Simulation summary

Sc3VO4Br4 in Fmm2
functional: r2SCAN+D3(BJ)-ATM
hole mass (harmonic mean over directions): 4.293 m_e
largest spin moment on one atom: 1.644 μB
energy of mixing from ScOBr and VOBr in the Pmmn structure: 8.869 meV/atom